Calculated properties

## reaction Ru(EtCp)(dmpd)* → Ru(EtCp)* + dmpd* on Ru(10-15) precovered with 1.2 (EtCp) per nm², 1.69 nm² cell, dmpd: 2,4-dimethylpentadienyl
rev-vdW-DF2 results
remark: this method missed its lab check on clean surfaces' barriers; the clean surface was searched harder than the layer
energy of the transition state less that on the clean surface, both relative to the gas: 0.25 eV

## Al(CH₃)₃_ads → Al(CH₃)₂_ads + CH₃_ads on CuAl₂(001) (θ phase, Al termination, 6.8 preadsorbed I/nm²), 1.46 nm² cell
rev-vdW-DF2 results
remark: this method missed its lab check on clean surfaces' barriers; the surface itself rearranges; the layer rearranges into a higher form than its reference, and a lower one may exist; only an estimate, as no saddle converged; it binds differently on the clean surface
energy of the transition state less that on the clean surface, both relative to the gas: 1.08 eV

## CH₃OH(ads) → CH₃O(ads) + H(ads) on Rh(111) with 1.3 nm⁻² of preadsorbed hexafluoroacetylacetonate, 1.57 nm² cell, hfac: hexafluoroacetylacetonate
optB88-vdW//rev-vdW-DF2 results
remark: the same calculation in rev-vdW-DF2 missed its lab check on clean surfaces' barriers; the barrier may be too high, as the path starts above the reactants' lowest state; the clean surface's cell may differ in width
energy of the transition state less that on the clean surface, both relative to the gas: -0.05 eV

## the reaction SiH2I2* → SiH2I* + I* on Si-terminated NbSi2(10-12) precovered with 13.7 Si per nm², 1.53 nm² cell
r²SCAN+rVV10//rev-vdW-DF2 results
remark: the same calculation in rev-vdW-DF2 missed its lab check on clean surfaces' barriers; the layer has a lower arrangement that the search missed; it binds differently on the clean surface
energy of the transition state less that on the clean surface, both relative to the gas: 1.23 eV

## CH₃CH₂I* → CH₂CH₂I* + H* on Mo(110) precovered with 10.7 CO/nm², 1.12 nm² cell
r²SCAN+rVV10//rev-vdW-DF2 results
remark: the same calculation in rev-vdW-DF2 missed its lab check on clean surfaces' barriers; the barrier may be too high, as the path starts above the reactants' lowest state; the clean surface's value is doubtful; further bonds break past the saddle
energy of the transition state less that on the clean surface, both relative to the gas: 2.12 eV

## dissociation of adsorbed Si₃H₈ into adsorbed SiH₃SiH₂SiH₂ and H on the Br-covered, Si-terminated Mo₃Si(110) surface (7.4 Br nm⁻²), 1.35 nm² cell
r²SCAN+rVV10//rev-vdW-DF2 results
remark: the same calculation in rev-vdW-DF2 missed its lab check on clean surfaces' barriers; the layer rearranges into a higher form than its reference, and a lower one may exist; only an estimate, as no saddle converged; it binds differently on the clean surface
energy of the transition state less that on the clean surface, both relative to the gas: 2.76 eV

## reaction Ir(MeCp)(cod)* → Ir(MeCp)* + cod* on Ir(211) precovered with 1.1 (MeCp) per nm², 1.82 nm² cell, cod: 1,5-cyclooctadiene
rev-vdW-DF2 results
remark: this method missed its lab check on clean surfaces' barriers; DFT didn't follow the whole path; it binds differently on the clean surface; the clean surface's value is doubtful
energy of the transition state less that on the clean surface, both relative to the gas: 0.73 eV

## the reaction SiH2Cl2* → SiHCl2* + H* on Ru/Si-terminated CsCl-type RuSi(110) precovered with 14.4 Si per nm², 0.97 nm² cell
optB88-vdW//rev-vdW-DF2 results
remark: the same calculation in rev-vdW-DF2 missed its lab check on clean surfaces' barriers; it binds differently on the clean surface
energy of the transition state less that on the clean surface, both relative to the gas: 1.53 eV